Formula & Symmetry & Method & Volume [Å³/atom] \\
\hline
V3ReW2P6 & P-31m & HSE06 hybrid DFT & 13 \\